Formula, Space group, System, Method, Result
Co4Ni5, I4/mmm, -, PBEsol+DMFT, largest screened d-shell local moment in the paramagnetic phase 1.051 Bohr magnetons; largest instantaneous d-electron local moment 1.686 Bohr magnetons; quasiparticle mass enhancement 2.521
(100)-oriented tetragonal CoFeMnNi surface, I-4m2, 5.2 Å thin film, PBEsol+DMFT, largest screened d-shell local moment in the paramagnetic phase 3.773 Bohr magnetons; largest instantaneous d-electron local moment 3.879 Bohr magnetons
cubic CrH6K3, Fm-3m, -, PBEsol+DMFT, largest screened d-shell local moment in the paramagnetic phase 3.301 Bohr magnetons; largest instantaneous d-electron local moment 3.477 Bohr magnetons
Ca2MnPd7P3, I-4m2, "neutral P interstitial, 26-atom cell", PBEsol+DMFT, largest screened d-shell local moment in the paramagnetic phase 4.161 Bohr magnetons; largest instantaneous d-electron local moment 4.227 Bohr magnetons
V2S3, R-3c, "(10-11) surface, 9.3 Å film", PBEsol+DMFT, largest screened d-shell local moment in the paramagnetic phase 1.151 Bohr magnetons; largest instantaneous d-electron local moment 2.058 Bohr magnetons; quasiparticle mass enhancement 2.165
tetragonal AlRu4Ti5, P4/mmm, -, PBEsol+DMFT, largest screened d-shell local moment in the paramagnetic phase 0.141 Bohr magnetons; largest instantaneous d-electron local moment 1.615 Bohr magnetons; quasiparticle mass enhancement 1.173
Y3Ni2AuIn3, P-62m, "(10-10) surface, 6.5 Å film", PBEsol+DMFT, largest screened d-shell local moment in the paramagnetic phase 0.037 Bohr magnetons; largest instantaneous d-electron local moment 0.985 Bohr magnetons; quasiparticle mass enhancement 1.037
orthorhombic Al5CoCu2Ru, Imm2, -, PBEsol+DMFT, largest screened d-shell local moment in the paramagnetic phase 0.562 Bohr magnetons; largest instantaneous d-electron local moment 1.587 Bohr magnetons; quasiparticle mass enhancement 1.433